## Pt [Fm$\bar{3}$m], I trapped at a vacancy, iodine with 12 Pt in its first coordination shell
r²SCAN+rVV10 on rescaled r²SCAN geometries results
remark: not checked against measurements; run without spin, though r2SCAN would give the crystal moments; the small cell strains the interstitial, raising its energy
interstitial I–vacancy binding energy without zero-point correction (positive = attractive): 5.86 eV
zero-point-corrected vacancy binding energy E$_{bind}$ of interstitial I (ZPE from r2SCAN, positive when binding is favorable): 5.89 eV